{"compound": "HAsO3", "space_group": "P21/c", "method": "HSE", "magnetic moment [μB/atom]": 0.00}
{"compound": "ScBiSe2(01-12) surface", "space_group": "R-3m", "method": "r²SCAN+rVV10", "surface energy [J/m2]": 0.37}
{"compound": "CuPt-ordered InGaP2", "space_group": "R3m", "method": "Boltzmann equation in r²SCAN", "share of the lattice thermal conductivity that is tunnelling between modes at 300 K by the Boltzmann equation in r2SCAN [%]": 0.00, "ratio of the best direction's lattice thermal conductivity to the worst's at 300 K by the Boltzmann equation in r2SCAN": 1.08, "lattice thermal conductivity in its worst direction at 300 K by the Boltzmann equation in r2SCAN [W/(m K)]": 42.45, "mean width of the phonons, as a share of their frequency, at 300 K by the Boltzmann equation in r2SCAN [%]": 0.50, "mean lattice thermal conductivity in r2SCAN at 300 K [W/(m K)]": 44.6}
{"compound": "AgCuZnSnTe4", "space_group": "I-4", "method": "HSE", "free path beyond which half of the heat is carried at 300 K by the Boltzmann equation in HSE06 [nm]": 116.6, "share of the heat-carrying phonons' scattering that is by four-phonon collisions at 300 K by the Boltzmann equation in HSE06 [%]": 18.8}